{"formula": "bare Ru(0001) slab", "case": "reaction MeSO3H → O3SMe* + H* (by O-H scission; MeSO3H = methanesulfonic acid), at a gas pressure of 10 Pa, in a 1.01 nm² simulation cell", "xc": "transition-state theory on optB88-vdW//r2SCAN+rVV10", "remark": "r2SCAN+rVV10 missed its lab check on sticking probabilities; a lower, reacted state exists", "base-10 logarithm of the unimolecular rate constant from the adsorbed state in s⁻¹ at 250 °C": 12.8, "log10(k_−1/s⁻¹) for the reverse step at 250 °C": -1.1, "lg of the reactive collision probability at the surface at 250 °C": 0.0}
{"formula": "bare W(110)", "case": "reaction [C6H13F3NSi]* + Hf(NMe2)4 → NMe2* + [C6H13F3NSi]Hf(NMe2)3* (Hf(NMe2)4 = tetrakis(dimethylamido)hafnium) at a full inhibitor layer of (dimethylamino)dimethyl(3,3,3-trifluoropropyl)silane (bound by SiMe2(C2H4CF3)(NMe2) → SiC6H13NF3* + CH3*; 1.3 per nm²), 1.48 nm² cell, gas at 10 Pa", "xc": "transition-state theory on rev-vdW-DF2//r2SCAN+rVV10", "remark": "not checked against measurements; an unconfirmed saddle; the reference layer relaxed to a lower form; with estimated vibrations", "base-10 logarithm of the unimolecular rate constant from the adsorbed state in s⁻¹ at 250 °C": -15.2}
{"formula": "β-Si3N4(0001) with 6.0 OH and 6.0 NH per nm², carrying the product of O-H* + RuCpEt(CO)2 → O-Ru(C5H5)(CO)2* + C2H6", "case": "reaction Ru(C5H5)(CO)2* + H2 → RuH(CO)2* + CpH, at a gas pressure of 10 Pa, in a 1.50 nm² simulation cell", "xc": "transition-state theory on optB88-vdW//r2SCAN+rVV10", "remark": "not checked against measurements; a lower path may exist; the slab has a lower form; with estimated vibrations", "base-10 logarithm of the unimolecular rate constant from the adsorbed state in s⁻¹ at 250 °C": -6.8}
{"formula": "wurtzite CoO(0001) with 5.7 bridging OH per nm² (a model of cobalt's native oxide)", "case": "reaction [C4H9O3P]H* + MoO2Cl2 → [C4H9O3P]MoOCl2(OH)* at a full inhibitor layer of butylphosphonic acid (bound by BuPO3H2 → PC4H10O3* + H*; 2.8 per nm²), 1.40 nm² cell, gas at 10 Pa", "xc": "transition-state theory on HSE06-D3(BJ)//r2SCAN+rVV10", "remark": "not checked against measurements; with estimated vibrations", "base-10 logarithm of the unimolecular rate constant from the adsorbed state in s⁻¹ at 400 °C": 10.1}
{"formula": "amorphous SiO₂ with 4.1×10¹⁴ OH/cm²", "case": "reaction O-[C10H23Si]* + Ru(EtCp)2 → O-Ru(EtCp)* + [C10H23Si]EtCp (Ru(EtCp)2 = bis(ethylcyclopentadienyl)ruthenium) at a full inhibitor layer of (dimethylamino)dimethyl(octyl)silane (bound by SiMe2(nOct)(NMe2) + H* → SiC10H23* + C2H7N; 2.8 per nm²), less one molecule per cell,, at a gas pressure of 10 Pa, in a 1.45 nm² simulation cell", "xc": "transition-state theory on ωB97M-V//r2SCAN+rVV10", "remark": "not checked against measurements; from a constrained structure, not a true saddle; one patch of a glass that a learned potential made; the reference layer relaxed to a lower form; the slab has a lower form; with estimated vibrations", "base-10 logarithm of the unimolecular rate constant from the adsorbed state in s⁻¹ at 250 °C": -43.7}
{"formula": "bare Cu(111) slab", "case": "reaction [C5H9O2]* + HfCl4 → Cl* + [C5H9O2]HfCl3* at a full inhibitor layer of pivalic acid (bound by tBuCOOH → C5H9O2* + ½ H2; 3.4 per nm²), at a gas pressure of 10 Pa, in a 1.48 nm² simulation cell", "xc": "transition-state theory on optB88-vdW//r2SCAN+rVV10", "remark": "not checked against measurements; from a constrained structure, not a true saddle; the top may be a constrained point on the way into the layer; with estimated vibrations", "base-10 logarithm of the unimolecular rate constant from the adsorbed state in s⁻¹ at 250 °C": 5.9, "lg(r_f / s⁻¹) per site, reverse reaction excluded, T = 250 °C": -3.1}
{"formula": "amorphous Al₂O₃ (7.2 OH per nm²) that has undergone O-H* + MoOF₄ → O-MoOF₃* + HF", "case": "reaction MoOF3* + H2 → MoHF3(OH)*, at a gas pressure of 10 Pa, in a 1.11 nm² simulation cell", "xc": "transition-state theory on optB88-vdW//r2SCAN+rVV10", "remark": "not checked against measurements; a lower path may exist; one patch of a glass that a learned potential made; the slab has a lower form; with estimated vibrations", "base-10 logarithm of the unimolecular rate constant from the adsorbed state in s⁻¹ at 250 °C": -10.2}
{"formula": "amorphous WO₃ surface bearing 4.1 OH groups per square nanometer, a model of the native oxide on W metal", "case": "reaction Si(nPr)(OMe)3 → Si(nPr)(OMe)2* + OMe* (Si(nPr)(OMe)3 = trimethoxy(propyl)silane), at a gas pressure of 10 Pa, in a 1.46 nm² simulation cell", "xc": "transition-state theory on ωB97M-V//r2SCAN+rVV10", "remark": "r2SCAN+rVV10 missed its lab check on sticking probabilities; a higher saddle may lie on the way; an unconfirmed saddle; from a constrained structure, not a true saddle; one patch of a glass that a learned potential made; with estimated vibrations", "base-10 logarithm of the unimolecular rate constant from the adsorbed state in s⁻¹ at 250 °C": 0.6}